{"compound": "BaLaCuS3", "space_group": "Pnma, orthorhombic", "system": "(101) slab, Ba termination above S, S and S, from the bulk band edges", "method": "DFT-HSE06", "ionization energy [eV]": 3.76}
{"compound": "LaEr3S6", "space_group": "P21/m", "system": "(100) surface, ending in S over Er and S, from the bulk band edges", "method": "DFT-r2SCAN", "remark": "4f levels left out", "ionization energy [eV]": 5.36}
{"compound": "RuP3O9", "space_group": "P-1, triclinic", "system": "(01-1) slab, O termination above P, from the bulk band edges", "method": "DFT-HSE06", "ionization energy [eV]": 8.70}
{"compound": "Mg4P6ON12", "space_group": "I-43m, cubic", "system": "(211) slab, half a plane of N termination above 2 P, from the bulk band edges", "method": "DFT-HSE06", "ionization energy [eV]": 7.73}
{"compound": "Cs2NaCo(CN)6", "space_group": "P21/c, monoclinic", "system": "(10-1) slab, N termination above N, C and C, from the bulk band edges", "method": "DFT-r2SCAN", "ionization energy [eV]": 7.45}
{"compound": "Cu2Ga2TeSe3", "space_group": "C2", "system": "(110) surface, ending in Te over Ga, from the bulk band edges", "method": "DFT-HSE06", "ionization energy [eV]": 5.34}
{"compound": "BaAgSeF", "space_group": "P4/nmm, tetragonal", "system": "(102) slab, AgF termination above Se, from the bulk band edges", "method": "DFT-r2SCAN", "ionization energy [eV]": 4.23}
{"compound": "AgNb3O8", "space_group": "Ibam, orthorhombic", "system": "(110) slab, O termination above O and 2 O, from the bulk band edges", "method": "DFT-HSE06", "ionization energy [eV]": 8.42}
{"compound": "PdTe2O5", "space_group": "C2/c", "system": "(11-2) surface, ending in O over O and O, from the bulk band edges", "method": "r²SCAN+rVV10", "ionization energy [eV]": 4.46}
{"compound": "anti-K2NiF4-type Sr4P2O", "system": "(001) slab, Sr termination above P, from the bulk band edges", "method": "r²SCAN+rVV10", "ionization energy [eV]": 3.48}
{"compound": "Ba2Mg2P3", "space_group": "C2/m", "system": "(100) surface, ending in Ba over P, from the bulk band edges", "method": "DFT-HSE06", "ionization energy [eV]": 1.77}
{"compound": "B2O3-I", "system": "(01-11) slab, BO2 termination above O, from the bulk band edges", "method": "DFT-HSE06", "ionization energy [eV]": 9.57}
{"compound": "K6Co2O5", "space_group": "P42/mnm, tetragonal", "system": "(111) slab, K2O termination above K, from the bulk band edges", "method": "r²SCAN+U", "ionization energy [eV]": 1.93}
{"compound": "MnC2O4·2H2O", "space_group": "C2/c", "system": "(20-1) surface, ending in 2 H over O, from the bulk band edges", "method": "DFT-HSE06", "ionization energy [eV]": 5.82}
{"compound": "Sn2(BF4)F3", "space_group": "Pnma, orthorhombic", "system": "(101) slab, 2 F termination above B, from the bulk band edges", "method": "DFT-HSE06", "ionization energy [eV]": 7.60}
{"compound": "KNaNdNbO5", "space_group": "P4/nmm, tetragonal", "system": "(101) slab, Na termination above 2 O, from the bulk band edges", "method": "DFT-r2SCAN", "remark": "4f levels left out", "ionization energy [eV]": 4.46}